Calculated properties

Within DFT-r2SCAN, a Si dangling bond (backed by two N and one O) with P in place of the Si near the interface of SiO2 on Si3N4 (within non-crystalline Si3N4, 0.7 Å from interface no. 2) (remark: one site in one model; one charge is only metastable; the glass itself may hold the carrier; the defect moves or rebonds away from this site; the same calculation in HSE06 missed its lab check) is found to have a defect level (+2/+1) above EV of a-Si3N4 of -0.49 eV.